ordered Mg0.5Hg0.5Te (R3m, No. 160) by r2SCAN with spin-orbit coupling => linear-in-k spin-splitting parameter of the conduction band edge from r²SCAN 1.03 eV Å, Rashba contribution to the spin texture at the conduction band edge (r2SCAN) 100 %, r²SCAN single-axis weight of the spin polarisation at the bottom of the conduction band 50 %, r2SCAN overall share of conduction-band-edge spins along a single axis 50 %, valence-band-edge valley splitting calculated with r²SCAN 0.000 meV
In24Al8AsP31 (R3m) by r2SCAN with spin-orbit coupling => linear-in-k spin-splitting parameter of the conduction band edge from r²SCAN 0.00 eV Å, Rashba contribution to the spin texture at the conduction band edge (r2SCAN) 0.00 %, valence-band-edge valley splitting calculated with r²SCAN 0.000 meV